Computed values

Q: What does r²SCAN+rVV10 give for wurtzite-structure ZnO with 16.7% of its cation sites occupied by Be (stress-free, one quasi-random Zn40Be8O48 cell)?
A: The mean net Bader charge of Zn is 1.29 e, the mean net Bader charge of Be is 1.76 e and the mean net Bader charge of O is -1.37 e.

Task: estimate the r²SCAN+rVV10 result for wurtzite ZnO with Mg on 50% of the cation sites ((0001) film at -1% biaxial strain, one quasi-random Zn24Mg24O48 cell).
Answer: mean net Bader charge of Zn 1.27 e, mean net Bader charge of Mg 1.73 e and mean net Bader charge of O -1.50 e